gas-phase ion-pair formation e⁻ + Nb(O)Me2 → NbMe2⁺ + O⁻ + e⁻ by ωB97M-V//ωB97X-D3(BJ) (remark: not checked against measurements; unsure, as CCSD(T) disagrees) => thermochemical threshold energy at 0 K 12.83 eV
4H-SiC in No. 186, interstitial titanium (Ti_i), 4H polytype, charge +2, spin 1, about C3v symmetry, nucleus: C with 4 Si at 1.88 to 1.89 Å, 4.81 Å from the atom with the most spin, mean of 6 alike by r2SCAN on HSE06 geometries => net spin on the atom (in its Voronoi cell) 0.005 electrons
2H-WS2 in No. 194, carbon on the sulfur site (CS) by HSE (remark: a further charge may be stable) => highest stable charge 0.00 e, lowest stable charge -1 e
gas-phase dissociative ionization e⁻ + iPr-amd → (CH3)2CHNC(CH3)NC(CH3)2⁺ + H + 2 e⁻, parent molecule: the neutral radical of the N,N'-diisopropylacetamidinato ligand by ωB97M-V//ωB97X-D3(BJ) (remark: not checked against measurements) => thermochemical threshold energy at 0 K 9.16 eV
a-Al2O3 functionalized with OH at 7.2 groups/nm², C atom (bonded to 2 H, O and C) of intact adsorbed BuOH, coverage 0.90 per nm² by r2SCAN+rVV10 (remark: one small patch, and a learned potential made the glass; the surface is metastable, as it has a lower form) => bond length C-H 1.09 Å, bond length C-O 1.46 Å, bond length C-C 1.51 Å, height above the adsorbate-free surface's top heavy atom 0.9 Å
rock salt AlN with Ca on 16.7% of the cation sites and Si on 16.7% of the cation sites, stress-free, one quasi-random Al32Ca8Si8N48 cell by r2SCAN+rVV10 (remark: not checked against measurements) => lattice constant a 4.249 Å
aqueous cleavage of the P-O bond of PO(OH)2-OPO(OH)2 (a cluster model of phosphosilicate glass) by F⁻, 3 further explicit waters, etchant at 1 mol/L, associative path by r2SCAN-D4/SMD//B3LYP-D4 (remark: this method missed its lab check) => Gibbs energy barrier at 25 °C (largest rise from the reactants or any minimum reached first) 87.2 kJ/mol, log10 of the Eyring rate per bond in s⁻¹ (25 °C, 1 mol/L of etchant) -2.5
amorphous 1:3:6 indium-gallium-zinc oxide, Ga atom (neighbours O at 1.79, 1.89 and 1.90 Å; H at 1.62 Å; nearest metal Zn at 3.10 Å; 1.62 Å from the defect) at an O vacancy holding two H (charge 0; as two H on metals; the missing O was bonded to 1 Ga and 3 Zn; nearest metals Ga at 1.9 Å, Zn at 2.0 Å, Zn at 2.0 Å, Zn at 2.3 Å and Ga at 3.4 Å) by LAK ΔSCF on r2SCAN geometries (remark: not checked against measurements; a learned potential made the glass) => core-level Ga 2p binding-energy shift (relative to its element's mean in the defect-free film) 0.09 eV
amorphous 5:1:3 indium-gallium-zinc oxide, In atom (with a share of the trapped electrons; neighbours O at 2.20, 2.21, 2.23 and 2.23 Å; nearest metal In at 2.99 Å; 1.8 Å from the defect) at an O vacancy (charge 0; the missing O was bonded to 4 In; nearest metals In at 1.8 Å, In at 2.2 Å, In at 2.3 Å, In at 2.5 Å and In at 3.7 Å) by HSE06 on r2SCAN geometries (remark: such values missed their lab check, which had only other elements; a learned potential made the glass) => quadrupole coupling C_Q of ¹¹⁵In -148 MHz, field-gradient asymmetry η 0.54
CNH2(ads) → NH2(ads) + C(ads) on mixed-terminated (Ni/Si) NiSi(111) by optB88-vdW//rev-vdW-DF2 (remark: the same calculation in rev-vdW-DF2 missed its lab check) => activation barrier from the adsorbed reactant 0.78 eV
CeO2 in No. 225, fluorite-type structure, in tension along [111], other stresses relaxed by r²SCAN (remark: on a coarse k-mesh that may miss the band edges) => band gap (at r2SCAN's highest stress) 2.22 eV
polar orthorhombic (Pca21) HfO2 with Al on 6.25% of the cation sites and compensating vacancies on 1.56% of the O sites, (001) film at +2% biaxial strain, one quasi-random Hf30Al2O63 cell by r2SCAN+rVV10 => volume per cation site 33.81 Å³, mean polar displacement of the anions from their fluorite sites 0.217 Å, mean in-plane stress (positive if tensile) 7.7 GPa
C in No. 227, in shear on (001) along [100], other stresses relaxed by r²SCAN => shear modulus (at small strain) 590 GPa
a Si dangling bond (backed by two Si and one O) near the interface of HfSiO4 on Si(001), 0.6 Å into the Si from interface 2, the lower (001) face of Si against HfSiO4, total charge 0, reaction: Si• + H2O → Si-OH + H by r2SCAN + harmonic transition-state theory (remark: one path at one site in one model; the bonds that change differ from those named; the released atom ends up bonded, not free; the products have a lower arrangement; only H's modes are counted; no tunnelling; not checked against measurements) => kinetic isotope effect on the reverse rate, hydrogen over deuterium (at 125 °C) 2.4, kinetic isotope effect on the reverse rate, hydrogen over deuterium (at 400 °C) 1.9
AlMe2Cl adsorbate on Si(100)-(2×1) with every dimer atom carrying one Br, coverage 0.85 per nm², intact by r2SCAN+rVV10 (remark: not checked against measurements; counts from the monomer, though the vapour can be largely dimers; at best metastable, as a reacted form is lower in r2SCAN+rVV10) => adsorption energy (negative if bound) -0.46 eV
Ir(111), with a quarter layer of O in fcc hollows (2×2), Si atom (bonded to N and 3 C; one of 2 alike) of intact adsorbed SiMe3(NHSiMe3), coverage 0.98 per nm² by PBEsol ΔSCF on r2SCAN+rVV10 geometries (remark: its lab check passed, but had no case like this) => core-level Si 2p3/2 binding energy (from the Fermi level, calibrated to one measured line) 99.73 eV
Si2N2O in No. 36, boron on the silicon site (BSi), charge +1, spin 1, about C1 symmetry, nucleus: Si with 1 O at 1.60 Å and 3 N at 1.70 to 1.82 Å, 1.82 Å from the atom with the most spin by HSE (remark: the isotropic part lacks core polarization) => isotropic ²⁹Si hyperfine coupling a 13.5 MHz, axial ²⁹Si hyperfine coupling b (A∥ = a + 2b) 0.22 MHz
aqueous conversion of [Cu(C2H7NO)(H2O)4]²⁺ (octahedral, doublet, ligand bound by 1 alcohol OH and 1 amine N, protonated at coordinated alcohol O) to [Cu(C2H7NO)(H2O)5]²⁺ (octahedral, doublet, ligand bound by 1 amine N, protonated at alcohol O), balanced by liquid water; ligand, in any protonation state: ethanolamine by r2SCAN-D4/SMD//B3LYP-D4 with no outer waters (remark: not checked against measurements) => standard Gibbs energy change at 25 °C 16.8 kJ/mol
InGaZnO4 in No. 10, vacancy–hydrogen complex (V_In–H_i), with its cations ordered, in its lowest form at each charge by r²SCAN (remark: not checked against measurements) => lowest principal value of the elastic dipole (positive if it expands the crystal) (charge -2, Fermi level at the valence band top) -4.2 eV, middle principal value of the elastic dipole (positive if it expands the crystal) (charge -2, Fermi level at the valence band top) -0.1 eV, highest principal value of the elastic dipole (positive if it expands the crystal) (charge -2, Fermi level at the valence band top) 1.3 eV
amorphous Ga2O3, O atom (bonded to 2 Ga at 1.76 to 1.80 Å), defect-free, quenched sample 3 by r2SCAN with semicore states (remark: such values missed their lab check; a learned potential made the glass) => quadrupole coupling C_Q of ¹⁷O -5.69 MHz
an O vacancy with added H near the interface of amorphous SiO2 on amorphous InGaZnO4, 0.8 Å into the amorphous InGaZnO4 from interface 1 by HSE (remark: one site in one model; the passivant doesn't stay bonded at the defect) => net spin moment (charge state +3) 0.00 μB, length of the H atom's shortest bond, to O (charge state +3) 0.972 Å, intrinsic atomic orbital (IAO) charge of the H atom (charge state +3) 0.41 e
subsurface oxygen occupying an interstitial position in Si-terminated tetragonal WSi2(112), the most weakly bound atom of an adsorbed layer of 9.7 O atoms/nm² (8 per cell), with the others left on the surface, most stable site up to 2.15 Å deep by RPBE on rescaled rev-vdW-DF2 geometries (remark: the same calculation in rev-vdW-DF2 missed its lab check on pure metals; the layer reconstructs the surface, and other reconstructions may be lower; metastable, as a structure with another adatom moved lies lower) => energy relative to O on the surface 1.86 eV
TiSi in No. 62, unsupported 0.54-nm-thick nanosheet with (010) faces, made, 3 atomic layers, 300 K, current along [001] by PBEsol on rescaled r2SCAN geometries (remark: not checked against measurements) => ballistic conductance per width 2.36 G₀/nm, ballistic conductance per cross-sectional area 0.338 ×10¹⁵ S/m², ratio to the bulk's ballistic conductance per area 1.38, ratio to the bulk's conductivity (at the same constant relaxation time) 1.00
bare Ru(0001), ordered monolayer of the phosphonic acid C6H7O3P (R-PO(OH)2 → RPO3H* + ½ H2, R = phenyl) by optB88-vdW on rev-vdW-DF2 geometries (remark: not checked against measurements; a small difference, which magnifies errors) => reaction energy per added molecule (on going from 3.17 to 3.97 per nm², negative if favourable) -3.4 eV, reaction energy per added molecule (on going from 3.97 to 4.54 per nm², negative if favourable) -2.6 eV
gaseous (3-dimethylaminopropyl)dimethylindium (InMe2(dmp)), C atom (bonded to 2 H, C and In), isolated molecule by r2SCAN ΔSCF on r2SCAN+rVV10 geometries (remark: its lab check passed, but lacked some of these elements) => core-level C 1s binding energy (from the vacuum level, calibrated to one measured line) 288.79 eV, core-level C 1s binding-energy shift (relative to C bonded to 4 H in gaseous CH4) -2.05 eV, initial-state part of the C 1s shift (relative to C bonded to 4 H in gaseous CH4) -0.41 eV, final-state (screening) part of the C 1s shift (relative to C bonded to 4 H in gaseous CH4) -1.64 eV
monoclinic HfO2 in P21/c, F on O's site next to Si on Hf's site, in its lowest form at each charge by r²SCAN (remark: not checked against measurements) => relaxation volume (charge -1, Fermi level at the valence band top) 9.8 Å³, relaxation volume (charge -1, Fermi level at the conduction band bottom) 8.9 Å³, slope of the formation energy with tensile biaxial strain in the (001) plane (charge -1, Fermi level at the valence band top) -96 meV/%, slope of the formation energy with tensile strain under uniaxial stress along [100] (charge -1, Fermi level at the valence band top) -116 meV/%
α-cristobalite SiO2(101) with 4.9 Q3 silanols (single Si-OH) per nm², reaction O-H* + W(NtBu)2(NMe2)2 → O-W(NtBu)2(NMe2)* + HNMe2 (first ligand exchange), 1.63 nm² cell by ωB97M-V//r2SCAN+rVV10 (remark: r2SCAN+rVV10 missed its lab check on barriers) => activation barrier (from the adsorbed state) 0.19 eV, transition-state energy (relative to the separated reactants) -0.98 eV, reverse barrier (from the adsorbed products) 0.82 eV, overall barrier (largest rise from any state to a later one, desorption included) 0.66 eV
non-crystalline Si3N4 with 4.3 surface NH2 and 4.3 surface NH per square nanometer, reaction N-H* + HfCp(NMe2)3 → N-Hf(C5H5)(NMe2)2* + HNMe2 (HfCp(NMe2)3 = (cyclopentadienyl)tris(dimethylamido)hafnium) at a full inhibitor layer of trichloro(propyl)silane (bound by Si(nPr)Cl3 + H* → SiC3H7Cl2* + HCl; 2.6 per nm²), 1.16 nm² cell, gas at 10 Pa by transition-state theory on r2SCAN+rVV10 (remark: not checked against measurements; from a constrained structure, not a true saddle; its edge-sharing tetrahedra may be unusually reactive; one patch of a glass that a learned potential made; the slab has a lower form; with estimated vibrations) => Arrhenius activation energy of the reaction from the adsorbed state (250 °C) 3.34 eV, log10 of the prefactor of the reaction from the adsorbed state in s⁻¹ (250 °C) 11.0, log10 of the rate constant of the reaction from the adsorbed state in s⁻¹ (250 °C) -21.2, log10 of the reaction probability per collision (250 °C) -33.8
gas-phase protolysis Ir(C2H4)2Cp + N2H4 → Ir(NH2NH)(C2H4)2 + CpH by ωB97M-V//ωB97X-D3(BJ) (remark: this method missed its lab check on activation energies) => activation enthalpy at 298 K (from separated reactants, singlet path) 148.7 kJ/mol
isolated neutral Mn–Te atom pair, lowest electronic state found, relative to the separate atoms by scalar-relativistic ωB97M-V (remark: not checked against measurements) => interaction energy (2.2 Å apart) -1.349 eV
Ta2C in No. 164, silicon on the tantalum site (SiTa), rich limits set by the pure elements or spontaneous vacancies, ignoring other compounds by RPBE on r2SCAN geometries (remark: not checked against measurements) => solution energy (Ta-rich, Si from bulk Si) 2.94 eV, solution energy (C-rich, Si from bulk Si) 1.95 eV
ligand-exchange intermediate for NbBr5(g) + AlCl3(g) → NbBr4Cl(g) + AlBrCl2(g), singlet, with both the old and the new bonds by ωB97X-D3(BJ) => Nb-Br distance (bond that the reaction breaks) 2.73 Å, Nb-Br Mayer bond order (bond that the reaction breaks) 0.61, Al-Cl distance (bond that the reaction breaks) 2.22 Å, Al-Cl Mayer bond order (bond that the reaction breaks) 0.74, Nb-Cl distance (bond that the reaction forms) 2.61 Å, Nb-Cl Mayer bond order (bond that the reaction forms) 0.58